Simulation summary

compound	symmetry	case	functional	remark	surface energy σ [J m⁻²]
iridium monoboride	Cmcm	(100) surface, 8.1 Å film	DFT (r2SCAN)	-	2.56
Ti2Ge	P-62m	(10-10) surface, 17.9 Å film	optPBE-vdW	doubtful: it includes the strain energy of another functional's geometry	2.19
NiAgCu3	R3m	(11-20) surface, 7.8 Å film	PET-OMat-S (machine-learned potential)	-	1.36
Co3Pt4Ni	I4/mmm	(100) surface, 9.4 Å film	EAM (force field)	-	2.54
Pd4CuSn	C2/m	(010) surface, 8.6 Å film	DFT (r2SCAN)	-	1.53
IrRhZnSn	F-43m	(110) surface, 11.0 Å film	DFT (PBEsol)	-	1.34
CeAgCd2	Fm-3m	(110) surface, 5.0 Å film	HISS	doubtful: it includes the strain energy of another functional's geometry	0.73
Hf2TaC2N	P3m1	(11-20) surface, 9.6 Å film	MACE-MPA-0 (machine-learned potential)	-	2.79
ordered HfAs0.5P0.5	P6_3/mmc	(11-20) surface, 3.7 Å film	DFT (r2SCAN)	doubtful: it includes the strain energy of another functional's geometry	1.32
ScZr4Ru5	P4/mmm	(110) surface, 9.1 Å film	vdW-DF-cx	doubtful: it includes the strain energy of another functional's geometry	2.64
NbIr	P4/mmm	(101) surface, 9.1 Å film	rVV10	doubtful: it includes the strain energy of another functional's geometry	2.56
NbCoGe	Pnma	(010) surface, 7.4 Å film	DFT (r2SCAN)	-	2.62
ordered Mg0.2Cd0.8O	I4/m	(001) surface, 4.6 Å film	MACE-MPA-0 (machine-learned potential)	-	0.56
NiNbO4	C2/m	(001) surface, 18.4 Å film	DFT (PBEsol)	doubtful	0.80
RbO8	C2/m	(100) surface, 14.0 Å film	DFT (r2SCAN)	doubtful: it includes the strain energy of another functional's geometry	0.08
Cs2TiF4Cl2	C2/m	(010) surface, 6.9 Å film	DFT (r2SCAN)	doubtful: it includes the strain energy of another functional's geometry	0.13